Relaxed structures from a DFT study of randomly placed Zn atoms on Rh sites in Rh (Fm-3m); 2.9 per 100 lattice sites

They can include metastable forms, forms that only their symmetry keeps from distorting, and reference structures, such as a clean host or a free molecule. Many lattices were held, and may come from another functional. Learned potentials proposed many of the starting structures, and made any amorphous part.

A periodic cell (202 Rh and 6 Zn atoms), relaxed in PBEsol with the lattice free:
208
Lattice="3.7778 -9.4315 9.4372 3.7742 -7.5539 -11.3319 13.2025 5.6553 0.0044" pbc="T T T"
Rh 11.326 -5.669 -9.451
Rh 5.657 -7.56 -9.448
Rh 7.535 -5.675 -9.428
Rh 9.433 -3.783 -9.439
Rh 13.195 -3.78 -9.442
Rh 16.992 -3.783 -9.438
Rh 15.09 -1.906 -9.439
Rh 7.552 -7.55 -7.552
Rh 11.321 -7.554 -7.556
Rh 5.671 -5.668 -7.564
Rh 9.436 -5.668 -7.556
Rh 13.205 -5.667 -7.55
Rh 11.32 -3.78 -7.552
Rh 15.1 -3.786 -7.559
Rh 5.653 -9.441 -7.545
Rh 9.438 -9.445 -7.546
Rh 3.776 -7.548 -7.547
Rh 16.986 -5.676 -7.547
Rh 7.548 -3.773 -7.548
Rh 13.207 -1.899 -7.549
Rh 15.085 -0.009 -7.544
Rh 5.664 -11.329 -5.668
Rh 9.433 -11.326 -5.669
Rh 7.551 -9.438 -5.675
Rh 11.324 -9.44 -5.666
Rh 5.658 -7.555 -5.67
Rh 9.433 -7.553 -5.666
Rh 13.201 -7.554 -5.673
Rh 16.981 -7.557 -5.668
Rh 3.78 -5.665 -5.672
Rh 7.545 -5.663 -5.661
Rh 11.318 -5.666 -5.663
Rh 15.091 -5.669 -5.671
Rh 5.653 -3.777 -5.663
Rh 9.436 -3.778 -5.663
Rh 13.208 -3.779 -5.668
Rh 16.977 -3.784 -5.662
Rh 7.546 -1.9 -5.677
Rh 11.32 -1.893 -5.663
Rh 15.096 -1.897 -5.671
Rh 13.2 -0.007 -5.666
Rh 9.437 -13.213 -3.78
Rh 7.537 -11.32 -3.788
Rh 11.32 -11.327 -3.778
Rh 15.094 -11.331 -3.785
Rh 5.664 -9.442 -3.779
Rh 9.441 -9.446 -3.781
Rh 13.2 -9.442 -3.784
Rh 16.979 -9.445 -3.776
Rh 7.549 -7.553 -3.781
Rh 11.321 -7.553 -3.774
Rh 15.091 -7.556 -3.781
Rh 18.868 -7.565 -3.775
Rh 3.78 -7.548 -3.77
Rh 5.652 -5.661 -3.78
Rh 9.45 -5.66 -3.782
Rh 13.208 -5.664 -3.779
Rh 16.979 -5.671 -3.776
Rh 3.77 -3.778 -3.775
Rh 7.542 -3.782 -3.782
Rh 11.317 -3.775 -3.771
Rh 15.099 -3.771 -3.782
Rh 5.666 -1.893 -3.786
Rh 9.425 -1.892 -3.771
Rh 13.207 -1.899 -3.779
Rh 7.535 -0.011 -3.783
Rh 11.322 -0.008 -3.774
Zn 15.089 -0.012 -3.78
Rh 13.197 1.883 -3.775
Rh 9.435 -15.089 -1.896
Rh 7.553 -13.209 -1.894
Rh 11.327 -13.223 -1.892
Rh 15.092 -13.207 -1.891
Rh 5.668 -11.333 -1.89
Rh 9.434 -11.328 -1.892
Rh 13.207 -11.33 -1.894
Rh 16.975 -11.339 -1.89
Rh 7.551 -9.44 -1.891
Rh 11.322 -9.436 -1.886
Rh 15.092 -9.44 -1.894
Rh 18.865 -9.446 -1.887
Rh 5.665 -7.552 -1.89
Rh 13.207 -7.554 -1.888
Rh 16.98 -7.557 -1.888
Rh 9.428 -7.546 -1.892
Rh 3.78 -5.657 -1.886
Rh 7.546 -5.667 -1.892
Rh 11.321 -5.667 -1.887
Rh 15.094 -5.666 -1.891
Rh 1.887 -3.778 -1.888
Rh 5.662 -3.779 -1.889
Rh 9.431 -3.778 -1.889
Rh 13.204 -3.775 -1.889
Rh 16.981 -3.782 -1.886
Zn 3.782 -1.884 -1.888
Rh 7.537 -1.878 -1.887
Rh 11.328 -1.891 -1.889
Rh 15.09 -1.897 -1.881
Rh 5.662 0 -1.887
Rh 9.433 -0.012 -1.886
Rh 13.201 -0.005 -1.883
Rh 11.307 1.882 -1.881
Rh 13.212 3.763 -1.882
Rh 7.555 -15.098 -0.005
Rh 9.437 -13.21 -0.004
Rh 7.551 -11.323 -0.004
Rh 11.323 -11.325 -0.006
Rh 15.091 -11.32 0.001
Rh 5.662 -9.442 0
Rh 9.436 -9.438 -0.004
Rh 13.218 -9.444 0.003
Rh 16.982 -9.443 0
Rh 7.551 -7.556 -0.005
Rh 11.321 -7.551 -0.003
Rh 15.093 -7.55 -0.004
Rh 18.87 -7.562 0.005
Rh 3.78 -7.549 -0.005
Rh 5.666 -5.661 0.003
Rh 9.431 -5.657 -0.001
Rh 13.207 -5.664 -0.002
Rh 16.982 -5.67 -0.003
Rh 3.774 -3.788 -0.001
Rh 7.546 -3.778 -0.003
Rh 11.32 -3.775 0
Rh 15.093 -3.784 0
Rh 1.88 -1.886 -0.004
Rh 5.674 -1.887 0.003
Rh 9.429 -1.887 0.001
Rh 13.206 -1.894 0.001
Rh 0.014 0.001 0.001
Zn 3.775 0.004 0.003
Rh 7.53 -0.006 0.007
Rh 11.318 -0.004 0.001
Rh 15.086 -0.006 -0.005
Rh 5.659 1.894 0.008
Rh 9.427 1.886 0.002
Rh 13.204 1.88 -0.001
Rh 11.32 3.778 -0.004
Rh 7.553 -13.211 1.886
Rh 5.664 -11.321 1.882
Rh 9.431 -11.324 1.886
Rh 13.204 -11.323 1.892
Rh 7.55 -9.438 1.886
Rh 11.32 -9.431 1.885
Rh 15.09 -9.444 1.88
Rh 5.669 -7.55 1.891
Rh 13.209 -7.55 1.888
Rh 16.973 -7.554 1.893
Rh 9.43 -7.543 1.885
Rh 3.775 -5.654 1.884
Rh 7.543 -5.669 1.883
Rh 11.323 -5.665 1.886
Rh 15.099 -5.661 1.887
Rh 1.876 -3.78 1.884
Rh 5.668 -3.775 1.888
Rh 9.434 -3.778 1.888
Rh 13.209 -3.778 1.889
Rh 16.976 -3.772 1.887
Zn 3.774 -1.894 1.892
Rh 7.532 -1.895 1.894
Rh 11.324 -1.881 1.894
Rh 15.093 -1.895 1.889
Rh 5.671 0.003 1.892
Rh 9.433 -0.007 1.883
Rh 13.208 -0.009 1.892
Zn 11.314 1.887 1.887
Rh 5.665 -13.203 3.767
Rh 7.55 -11.323 3.782
Rh 5.661 -9.437 3.773
Rh 9.436 -9.433 3.774
Rh 13.205 -9.437 3.783
Rh 15.094 -7.553 3.77
Rh 3.778 -7.539 3.769
Rh 7.547 -7.546 3.772
Rh 11.322 -7.549 3.78
Rh 5.659 -5.657 3.776
Rh 9.437 -5.66 3.774
Rh 13.208 -5.664 3.775
Rh 16.98 -5.667 3.772
Rh 3.77 -3.781 3.781
Rh 7.547 -3.779 3.779
Rh 11.322 -3.771 3.774
Rh 15.099 -3.778 3.784
Rh 9.426 -1.888 3.772
Rh 13.208 -1.892 3.78
Rh 11.316 -0.01 3.786
Rh 15.091 -0.006 3.783
Rh 5.66 -11.331 5.653
Rh 7.553 -9.428 5.659
Rh 5.667 -7.549 5.664
Rh 9.43 -7.547 5.657
Rh 13.213 -7.548 5.662
Rh 3.776 -5.666 5.668
Rh 7.548 -5.658 5.658
Rh 11.321 -5.661 5.66
Rh 15.099 -5.659 5.674
Rh 9.435 -3.776 5.662
Rh 13.214 -3.785 5.663
Rh 16.984 -3.779 5.661
Rh 11.317 -1.893 5.667
Rh 15.09 -1.892 5.666
Rh 5.656 -9.43 7.545
Rh 7.559 -7.552 7.545
Rh 3.775 -7.545 7.547
Zn 11.322 -7.553 7.555
Rh 9.43 -5.659 7.55
Rh 13.207 -5.654 7.553
Rh 15.1 -3.767 7.553

A periodic cell (202 Rh and 6 Zn atoms), relaxed in PBEsol with the lattice free:
208
Lattice="3.7776 -7.5479 -11.3256 -11.3197 3.7784 -7.5489 7.5467 11.3251 -3.78" pbc="T T T"
Rh -1.882 3.785 -20.769
Rh 0.005 5.667 -20.765
Rh -5.66 -1.879 -18.878
Rh -3.766 0.005 -18.877
Rh -1.882 1.895 -18.875
Rh -3.77 3.782 -18.877
Rh 0.002 3.778 -18.882
Rh -1.883 5.667 -18.882
Rh 1.885 5.668 -18.871
Rh 0.003 7.559 -18.877
Rh -5.657 -3.771 -16.988
Rh -7.546 -1.883 -16.989
Rh -3.77 -1.885 -16.983
Rh -5.654 0.007 -16.988
Rh -1.876 -0.005 -16.985
Rh -3.759 1.892 -16.995
Rh 0 1.893 -16.994
Rh 3.78 1.888 -16.991
Rh -1.88 3.789 -16.985
Rh 1.891 3.776 -16.992
Rh 5.661 3.778 -16.99
Rh -3.773 5.661 -16.987
Rh 0.006 5.668 -16.996
Rh 3.78 5.669 -16.991
Rh -1.887 7.554 -16.993
Rh 1.889 7.559 -16.986
Rh 0.001 9.441 -16.992
Rh -3.769 -3.772 -15.098
Rh -0.003 -3.77 -15.092
Rh -5.655 -1.881 -15.1
Rh -1.885 -1.881 -15.095
Rh 1.888 -1.889 -15.101
Rh -7.545 0.004 -15.107
Rh -3.764 0.006 -15.101
Rh 0.009 0.004 -15.105
Rh 3.777 0 -15.101
Rh -5.654 1.885 -15.098
Rh -1.882 1.896 -15.097
Rh 1.89 1.893 -15.102
Rh 5.664 1.89 -15.1
Rh -3.773 3.781 -15.111
Rh 0.003 3.776 -15.103
Rh 3.78 3.779 -15.103
Rh 7.558 3.769 -15.103
Rh -1.874 5.672 -15.103
Rh 1.891 5.655 -15.114
Rh 5.67 5.665 -15.108
Rh -0.001 7.55 -15.106
Rh -3.771 7.554 -15.102
Rh 3.778 7.558 -15.109
Rh -1.88 9.442 -15.093
Rh 1.889 9.439 -15.107
Rh 0.002 -5.661 -13.209
Rh -1.881 -3.77 -13.217
Rh 1.893 -3.771 -13.212
Rh -3.776 -1.885 -13.209
Rh 0.006 -1.886 -13.213
Rh 3.778 -1.883 -13.212
Rh -9.426 0.005 -13.211
Rh -5.667 0.012 -13.222
Rh -1.879 -0.007 -13.22
Rh 1.886 0.003 -13.214
Rh 5.664 0.004 -13.213
Rh -7.54 1.892 -13.214
Rh -3.764 1.899 -13.221
Rh -0.003 1.891 -13.208
Rh 3.777 1.893 -13.214
Rh 7.548 1.889 -13.213
Rh -5.657 3.778 -13.216
Rh -1.887 3.777 -13.222
Rh 1.891 3.785 -13.216
Rh 5.669 3.773 -13.214
Rh 9.438 3.778 -13.219
Rh -3.769 5.667 -13.215
Rh 0 5.662 -13.217
Rh 3.78 5.662 -13.22
Rh 7.549 5.662 -13.215
Rh -5.657 7.55 -13.212
Rh -1.877 7.548 -13.209
Zn 1.883 7.55 -13.209
Rh 5.652 7.552 -13.218
Rh -3.773 9.443 -13.224
Rh 0.002 9.446 -13.224
Rh -1.881 11.338 -13.229
Rh 1.884 -5.654 -11.326
Rh 0.004 -3.769 -11.317
Rh 3.784 -3.78 -11.33
Rh -1.885 -1.89 -11.323
Rh 1.89 -1.888 -11.325
Rh 5.667 -1.886 -11.327
Rh -7.538 0.004 -11.322
Zn -3.769 0.006 -11.331
Rh -0.005 0.003 -11.326
Rh 3.778 -0.005 -11.333
Rh -9.43 1.902 -11.332
Rh -5.654 1.89 -11.313
Rh -1.881 1.894 -11.327
Rh 1.888 1.89 -11.324
Rh 5.656 1.891 -11.322
Rh -7.541 3.79 -11.328
Rh -3.773 3.772 -11.325
Rh 0.008 3.783 -11.325
Rh 3.772 3.786 -11.329
Rh 7.553 3.774 -11.322
Rh -5.658 5.666 -11.331
Rh -1.884 5.662 -11.336
Rh 1.881 5.653 -11.322
Rh 5.663 5.661 -11.332
Rh 9.433 5.665 -11.331
Rh -3.775 7.555 -11.328
Rh 0.007 7.552 -11.322
Rh 3.774 7.55 -11.323
Rh 7.539 7.56 -11.332
Rh -5.646 9.443 -11.324
Zn -1.881 9.452 -11.331
Rh 1.871 9.454 -11.328
Rh -3.774 11.342 -11.338
Rh 0 11.328 -11.329
Rh -1.876 13.208 -11.327
Rh 1.898 -3.774 -9.432
Rh -3.771 -1.883 -9.433
Rh 0.002 -1.89 -9.441
Rh 3.776 -1.884 -9.439
Rh -5.666 -0.011 -9.441
Rh -1.884 -0.001 -9.433
Rh 1.89 -0.001 -9.44
Rh 5.66 -0.001 -9.441
Rh -7.544 1.898 -9.446
Rh -3.769 1.893 -9.436
Rh -0.008 1.885 -9.429
Rh 3.775 1.892 -9.446
Rh -9.432 3.781 -9.439
Rh -5.655 3.779 -9.44
Rh -1.887 3.788 -9.438
Rh 1.893 3.771 -9.43
Rh 5.662 3.776 -9.443
Rh -7.542 5.666 -9.434
Rh -3.771 5.656 -9.436
Rh 0.004 5.658 -9.437
Rh 3.78 5.667 -9.439
Rh 7.549 5.664 -9.442
Rh -5.644 7.553 -9.441
Zn -1.881 7.551 -9.442
Rh 1.88 7.558 -9.449
Rh 5.664 7.556 -9.44
Rh -3.778 9.442 -9.439
Rh 0.006 9.443 -9.431
Rh 3.767 9.441 -9.445
Rh -1.879 11.324 -9.44
Rh 1.886 11.327 -9.436
Rh -0.007 13.223 -9.427
Rh -1.884 -1.887 -7.551
Rh 1.891 -1.884 -7.555
Rh -3.768 -0.007 -7.559
Rh 3.777 0 -7.553
Rh -1.899 1.891 -7.554
Rh 1.896 1.893 -7.561
Rh 5.659 1.888 -7.555
Rh -0.001 3.778 -7.554
Rh -5.665 5.659 -7.558
Rh 1.885 5.661 -7.555
Rh 5.663 5.662 -7.556
Rh 3.774 7.549 -7.555
Rh 7.54 7.552 -7.561
Rh 5.661 9.441 -7.553
Rh -0.001 11.326 -7.554
Rh 3.781 11.326 -7.553
Rh 0.001 0 -7.55
Zn -5.666 1.884 -7.547
Rh -7.553 3.779 -7.549
Rh -3.769 3.782 -7.548
Rh 3.781 3.777 -7.544
Rh -1.884 5.659 -7.545
Rh -0.004 7.542 -7.546
Rh -3.778 7.551 -7.545
Rh 1.883 9.434 -7.547
Rh -1.886 9.454 -7.548
Rh 0.008 -1.877 -5.659
Rh -1.893 -0.006 -5.664
Rh 1.888 -0.005 -5.667
Rh -3.764 1.884 -5.656
Zn 0.004 1.888 -5.663
Rh 3.763 1.888 -5.669
Rh -5.658 3.782 -5.661
Rh -1.891 3.779 -5.658
Rh 1.89 3.783 -5.663
Rh -3.777 5.657 -5.67
Rh 0.003 5.656 -5.662
Rh 3.778 5.666 -5.664
Rh -1.893 7.549 -5.664
Rh 5.656 7.544 -5.664
Rh 1.886 7.551 -5.668
Rh 3.77 9.442 -5.673
Rh 7.554 9.428 -5.666
Rh 5.661 11.326 -5.67
Rh -0.003 -0.001 -3.769
Rh -5.658 1.881 -3.787
Rh -1.889 1.894 -3.776
Rh 1.899 1.885 -3.771
Rh 0.005 3.781 -3.769
Rh 3.776 3.779 -3.777
Rh 1.889 5.662 -3.776
Rh 3.768 7.552 -3.783
Rh 5.657 9.438 -3.781
Rh -0.007 1.888 -1.904
Rh 1.888 3.775 -1.89
Rh 3.777 5.664 -1.893
Rh 0 -0.001 -0.006

A periodic cell (202 Rh and 6 Zn atoms), relaxed in PBEsol with the lattice free:
208
Lattice="-0.0043 7.5473 11.3249 -0.0007 -11.3216 7.5503 15.0988 -0.0019 -0.0044" pbc="T T T"
Rh 0.002 0 0.002
Rh 11.319 -0.003 0
Rh 0.006 -1.886 1.868
Zn 3.777 -1.888 1.886
Rh 7.547 -1.893 1.891
Rh 11.32 -1.889 1.882
Rh 1.881 0.012 1.888
Rh 5.67 -0.001 1.884
Rh 9.435 -0.001 1.886
Rh 13.217 -0.002 1.884
Rh 1.886 -5.658 3.775
Rh 5.666 -5.658 3.771
Rh 9.437 -5.662 3.776
Rh 13.21 -5.648 3.775
Rh -0.002 -3.791 3.777
Rh 3.777 -3.788 3.775
Rh 7.542 -3.783 3.776
Rh 11.325 -3.79 3.771
Zn 1.879 -1.887 3.778
Rh 5.658 -1.889 3.781
Rh 9.442 -1.888 3.773
Zn 13.215 -1.89 3.769
Rh 3.773 0.011 3.776
Rh 7.543 0.007 3.772
Rh 11.325 0.01 3.772
Rh 15.096 0.015 3.776
Rh 1.888 1.884 3.775
Rh 5.666 1.881 3.774
Rh 9.433 1.887 3.772
Rh 13.206 1.876 3.774
Rh 5.664 -7.55 5.66
Rh 13.212 -7.552 5.659
Rh 1.886 -7.55 5.676
Rh 9.433 -7.548 5.663
Rh 0 -5.657 5.665
Rh 3.775 -5.659 5.668
Rh 7.542 -5.658 5.669
Rh 11.326 -5.661 5.669
Rh 1.879 -3.778 5.668
Rh 5.658 -3.771 5.66
Rh 9.439 -3.779 5.658
Rh 13.215 -3.77 5.663
Rh 3.781 -1.888 5.662
Rh 7.55 -1.888 5.662
Rh 11.317 -1.888 5.662
Rh 15.096 -1.89 5.677
Rh 1.879 -0.001 5.672
Rh 5.658 0 5.664
Rh 9.437 0.002 5.658
Rh 13.213 -0.001 5.662
Rh -0.001 1.886 5.664
Rh 3.773 1.887 5.667
Rh 7.547 1.884 5.667
Rh 11.32 1.886 5.666
Rh 1.884 3.771 5.667
Rh 13.21 3.77 5.659
Rh 1.886 -9.441 7.541
Rh 9.438 -9.439 7.547
Rh 13.209 -9.436 7.544
Rh 3.773 -7.544 7.537
Rh 7.554 -7.549 7.541
Rh 11.318 -7.55 7.546
Rh 15.094 -7.548 7.543
Rh 5.663 -5.663 7.545
Rh 13.208 -5.659 7.548
Rh 11.314 -3.775 7.549
Rh 1.89 -1.883 7.542
Rh 5.661 -1.887 7.549
Rh 9.427 -1.889 7.545
Rh 13.207 -1.896 7.54
Rh 11.321 -0.005 7.547
Rh 15.09 -0.002 7.547
Rh 1.881 1.887 7.549
Rh 5.662 1.888 7.544
Rh 9.435 1.889 7.545
Rh 13.21 1.888 7.546
Rh -0.001 3.778 7.547
Rh 3.774 3.775 7.544
Rh 7.544 3.777 7.545
Rh 11.322 3.779 7.546
Rh 5.662 -9.437 7.553
Rh 1.884 -5.655 7.561
Rh 9.435 -5.661 7.551
Rh 0 -3.773 7.552
Rh 3.777 -3.776 7.551
Rh 7.549 -3.778 7.551
Rh 3.772 0.008 7.559
Rh 7.553 0 7.554
Rh 3.773 -9.441 9.431
Rh 7.544 -9.434 9.424
Rh 11.326 -9.439 9.424
Rh 15.095 -9.436 9.431
Rh 5.657 -7.552 9.434
Rh 9.43 -7.556 9.436
Rh 13.216 -7.552 9.429
Rh 1.888 -7.549 9.426
Rh 3.781 -5.664 9.436
Rh 7.545 -5.664 9.438
Rh 11.32 -5.667 9.439
Rh 15.094 -5.664 9.434
Rh 1.884 -3.776 9.432
Rh 5.658 -3.777 9.435
Rh 9.435 -3.773 9.439
Rh 13.21 -3.781 9.429
Rh -0.002 -1.889 9.438
Rh 3.765 -1.892 9.43
Rh 7.541 -1.891 9.429
Rh 11.331 -1.89 9.431
Rh 1.886 0.008 9.436
Rh 5.662 0.001 9.435
Rh 9.431 -0.003 9.433
Rh 13.207 0.007 9.443
Rh 3.781 1.887 9.435
Rh 7.545 1.89 9.437
Rh 11.315 1.885 9.434
Rh 15.094 1.886 9.435
Rh 1.884 3.762 9.437
Rh 5.661 3.773 9.437
Rh 9.436 3.77 9.434
Rh 13.205 3.763 9.429
Rh -0.001 5.66 9.437
Rh 3.763 5.66 9.449
Rh 7.55 5.66 9.433
Rh 11.328 5.658 9.44
Rh 3.769 -7.563 11.323
Rh 7.545 -7.561 11.324
Rh 11.331 -7.559 11.32
Rh 15.093 -7.556 11.319
Zn 1.885 -5.657 11.33
Rh 5.65 -5.663 11.326
Rh 9.433 -5.667 11.319
Rh 13.219 -5.661 11.324
Rh 3.78 -3.766 11.323
Rh 7.544 -3.772 11.32
Rh 11.322 -3.775 11.322
Rh 15.091 -3.772 11.322
Rh 1.882 -1.898 11.332
Rh 5.667 -1.885 11.318
Rh 9.436 -1.891 11.322
Rh 13.205 -1.89 11.32
Rh 0.002 -0.005 11.318
Rh 3.771 -0.003 11.324
Rh 7.545 -0.006 11.32
Rh 11.319 -0.007 11.316
Rh 1.882 1.891 11.324
Rh 5.658 1.886 11.327
Rh 9.437 1.886 11.32
Rh 13.207 1.887 11.319
Rh -0.003 3.77 11.326
Rh 3.78 3.767 11.315
Rh 7.543 3.773 11.32
Rh 11.319 3.773 11.323
Rh 1.883 5.66 11.327
Rh 5.665 5.66 11.317
Rh 9.427 5.66 11.316
Rh 13.209 5.663 11.32
Rh 7.543 7.545 11.32
Rh 5.658 -7.545 13.21
Rh 9.435 -7.548 13.209
Rh 3.772 -5.655 13.213
Rh 7.55 -5.657 13.201
Rh 11.322 -5.661 13.208
Rh 15.086 -5.662 13.215
Rh 1.883 -3.774 13.212
Rh 5.655 -3.774 13.211
Rh 9.432 -3.779 13.209
Rh 13.214 -3.771 13.211
Rh 3.777 -1.887 13.206
Rh 7.547 -1.886 13.215
Rh 11.315 -1.892 13.211
Rh 15.092 -1.893 13.204
Rh 1.874 0.004 13.209
Rh 5.655 0.001 13.211
Rh 9.437 0.002 13.21
Zn 13.209 0.002 13.21
Rh -0.001 1.888 13.213
Rh 3.768 1.893 13.211
Rh 7.55 1.881 13.203
Rh 11.313 1.89 13.205
Rh 1.881 3.771 13.206
Rh 5.665 3.769 13.205
Rh 9.429 3.775 13.21
Rh 13.213 3.761 13.202
Rh 1.886 -5.653 15.094
Rh 5.666 -5.664 15.103
Rh 9.429 -5.66 15.102
Rh 13.207 -5.666 15.11
Rh 3.778 -3.783 15.1
Rh 7.543 -3.775 15.097
Rh 11.322 -3.774 15.097
Rh 15.088 -3.777 15.095
Zn 1.885 -1.893 15.094
Rh 5.649 -1.887 15.093
Rh 9.435 -1.886 15.096
Rh 13.215 -1.892 15.095
Rh -0.004 0.002 15.108
Rh 3.766 0.009 15.106
Rh 7.546 0.009 15.099
Rh 11.322 0.007 15.103
Rh 1.882 -3.77 16.993
Rh 5.658 -3.776 16.987
Rh 9.436 -3.771 16.98
Rh 13.206 -3.774 16.99
Rh 3.776 -1.89 16.984
Rh 7.541 -1.892 16.984
Rh 11.319 -1.888 16.98
Rh 15.089 -1.891 16.984
Rh 3.777 -3.772 18.865
